* kesterite Cu2ZnSnSe4 [I-4], -0.5% biaxial strain in the (100) plane: r2SCAN strain energy per atom 0.267 meV per atom, average in-plane stress (tensile positive) -0.373 GPa
* high-pressure clinoenstatite (MgSiO$_3$): SCAN0 calculated minimum vertical band gap 7.968 eV; vs lab value: MgSiO3 (enstatite, Pbca): band gap = 8.8 eV (300 K, normal-incidence specular reflectance)